Simulation summary

## Zn₅AlY₄ (space group Amm2, No. 38)
DFT-r2SCAN results
average distance from Zn to its 2 nearest neighbors: 2.582 Å

## Sc₄S₃ (space group Cmmm, No. 65)
MACE-MPA-0 (machine-learned potential) results
cell volume per atom: 19.2 A^3/atom

## SrIrO4 (space group C2/c)
DFT-HSE06 results
calculated bandgap: 0.00 eV

## CdZn7O8 (space group P3m1), neutral Zn vacancy (site 3 of 7), 48-atom cell
DFT-r2SCAN results
largest atomic spin magnetic moment: 0.392 μ_B

## MgTbNi (space group Cmcm)
DFT-HSE06 results
magnetic moment per atom: 2.13 μB/atom

## Nb₂ZrHfN₄ (space group C2/m, No. 12)
PBEsol+DMFT results
largest long-lived d-shell local moment in the paramagnetic state: 0.053 μ_B
instantaneous d-shell moment (maximum over sites): 1.597 μ_B

## Y10Ga3As3 (space group P-62m), neutral Y vacancy (3-fold site), 32-atom cell, from the pure elements
MACE-MPA-0 (machine-learned potential) results
energy of formation: 1.96 eV

## Zn₃MgS₄ (space group I4̄2m, No. 121), substitutional antimony impurity at the sulfur site, 1 out of 16
DFT-r2SCAN results
remark: doubtful
cell spin magnetic moment: 0.332 μ_B
largest atomic spin magnetic moment: 0.091 μ_B